the aqueous cleavage of the Si-N bond of Si(SiH3)2(NH2)-NHSiH3 (a cluster model of silicon-rich nitride) by water (3 additional explicit water molecules, pure water, associative mechanism) was studied in r2SCAN-D4/SMD//B3LYP-D4 (remark: this method missed its lab check), where its Gibbs free energy of the product complex relative to the separated reactants at 25 °C equals -31.5 kJ mol⁻¹. Within ωB97M-V/SMD//B3LYP-D4, attack by H₂O₂, with retention of its O–O bond, that ruptures the Hf–O bond of a Hf(OH)₃-OHf(OH)₃ cluster representing HfO₂ in aqueous medium (1 M etchant, 3 more waters treated explicitly, bond from the metal to the incoming group forms first) (remark: this method missed its lab check; includes the metal's uptake of water; the metal may hold too few waters; forms with a further bridge, which can be much lower, were left out) is found to have a Gibbs free energy of the product complex relative to the separated reactants at 25 °C of -87.3 kJ mol⁻¹. Si–Ge bond cleavage in Si(OH)₂F-GeH₃ (a cluster model of SiGe) by OH⁻ in aqueous solution (microsolvated by 3 extra waters, 1 mol/L etchant, associative route) was studied in ωB97M-V/SMD//B3LYP-D4 (remark: this method missed its lab check), where its Gibbs free energy of the product complex relative to the separated reactants at 25 °C equals -118.7 kJ mol⁻¹. the Hf-N bond-breaking reaction in wet etching of an oxidized hafnium nitride surface (modeled as the cluster Hf(OH)₃-NH₂) by aqueous HF₂⁻ (1 M etchant, 3 more waters treated explicitly, bond from the metal to the incoming group forms first) was studied in PBE0-D3(BJ)/SMD//B3LYP-D4 (remark: this method missed its lab check; includes the metal's uptake of water; the metal may hold too few waters), where its Gibbs free energy of the product complex relative to the separated reactants at 25 °C equals -156.6 kJ mol⁻¹.